First-principles data

DFT-LDA gives FeIr6Al in P4/mmm (spins up-up-down) a net moment of 0.08 μB/atom.
r2SCAN+rVV10 predicts that C14H24N2NiO15P4 in C2/c (under 0.5 GPa pressure) has a net moment of 0.03 μB/atom.
optB88-vdW gives CrGa in I-4m2 a net moment of 0.00 μB/atom.
PBEsol+SOC predicts that FeGaPdRh in F-43m has a net moment of 0.85 μB/atom.
WC predicts that FeRe7 in Fm-3m has a net moment of 0.10 μB/atom.
r2SCAN+rVV10 predicts that CaCr2In4 in I4/mmm (remark: not the ground state) has a net moment of 1.06 μB/atom.
rVV10 predicts that Ag2CoI4 in P-42m (spin spiral, turn angle 120°) has a net moment of 0.00 μB/atom.
r²SCAN gives FeNi4Pt4Ru in P4mm ((110) plane strained biaxially by +1.5%, remaining dimensions unchanged) a net moment of 0.80 μB/atom.
GGA-PBEsol predicts that Tl2CaMn2Te4 in C2/m has a net moment of 0.00 μB/atom.
HSE gives NiSbO4 in I41md (on the lattice of NiPO4) a net moment of 0.17 μB/atom.
r2SCAN+SOC predicts that BaIrO6Pt in P312 (biaxial ε∥ = -0.5%, (0001) plane) has a net moment of 0.29 μB/atom.
N12 gives Fe5PdNi6 in Cmmm a net moment of 1.40 μB/atom.